Simulation summary

Zr4AuZn (space group P4/mmm) by DFT-r2SCAN → mean atoms-in-molecules (AIM) charge on Au -1.53 e, mean atoms-in-molecules (AIM) charge on Zn -1.21 e